DFT results

* clean W(110) surface, H2O adsorbed on a full inhibitor layer of ethanethiol (bound by EtSH → C2H5S* + ½ H2; 6.1 per nm²), cell footprint 1.48 nm²: transition-state theory on optB88-vdW//r2SCAN+rVV10 (remark: r2SCAN+rVV10 missed its lab check on layers' densities and losses) molecular desorption activation energy from the local Arrhenius slope at 250 °C 0.02 eV, log10 of the rate constant for non-dissociative desorption in s⁻¹ at 150 °C 12.4, log10 of the rate constant for non-dissociative desorption in s⁻¹ at 250 °C 12.4, log10 of the rate constant for non-dissociative desorption in s⁻¹ at 350 °C 12.4, log10 of the rate constant for non-dissociative desorption in s⁻¹ at 450 °C 12.4
* clean Ru(0001) surface, reaction Ru(acac)2(CO)2 → Ru(acac)(CO)2* + acac* (Ru(acac)2(CO)2 = bis(acetylacetonato)dicarbonylruthenium) at a full inhibitor layer of acetic acid (bound by AcOH → C2H3O2* + ½ H2; 7.6 per nm²), less one molecule per cell,, cell footprint 1.57 nm²: optB88-vdW//r2SCAN+rVV10 (remark: not checked against measurements; a surface atom is drawn up, over an unknown barrier; from a constrained structure, not a true saddle; its electronic state is in doubt) ETS relative to the separated reactants 4.50 eV, activation barrier from the adsorbed state 5.60 eV, transition-state energy difference between the inhibited and uninhibited surfaces (inhibited − uninhibited, each at its best site) 7.11 eV